DFT results

r²SCAN run on Cl in place of Ru at the RuAl(110) / TiN(111) (N-terminated) coincidence interface, most stable solute position, Γ = 1/1.64 atoms/nm², 13:21 interface supercell, twisted by 11.3°, TiN lattice strained 1.7% and -1.2% (remark: an idealized interface, with no sites tried inside the TiN) finished: distance from the Cl solute to the nearest Al atom = 2.34 Å, distance from the Cl solute to the nearest Ru atom = 2.47 Å, distance from the Cl solute to the nearest N atom = 2.71 Å, Bader charge of the chlorine solute = -0.97 e, V_Vor(Cl solute) = 13.3 Å³
rev-vdW-DF2 run on hydroxylated m-HfO2(-111) (2.3 terminal OH and 2.3 μ-OH per nm²), band of the skeletal bend at C bonded to two C and N (mixed with the skeletal bend at CH bonded to two C; skeletal bend at Hf bonded to N and six O; the 3rd highest in wavenumber of 4 such; one mode per cell) at the reacting site after the step OH* + aniline → NHPh* + H2O, supercell cross-section 1.3 nm² (remark: not checked against measurements; the product may have lower forms) finished: absolute IR intensity A per cell (E-field perpendicular to the surface) = 0.6 km/mol